parallel bilayer of PtS2 on H-MoTe2 in AbA AbC stacking, sites lettered from the bottom, anions in capitals, strained to a common lattice by optB86b-vdW (remark: not checked against measurements; sensitive to the choice of valence shells) -> energy relative to AbA BcA stacking 113.16 meV per unit cell, interlayer spacing between the facing atomic planes 3.881 Å
a parallel bilayer of ZrS2 on H-MoTe2 in AbA AbC stacking, sites lettered from the bottom, anions in capitals, strained to a common lattice by r2SCAN+rVV10 (remark: not checked against measurements; rough, as the gap is nearly or fully closed) -> energy relative to AbA BcA stacking 81.43 meV per unit cell, interlayer spacing between the facing atomic planes 3.812 Å, electrostatic potential step (vacuum above minus below) -335.2 mV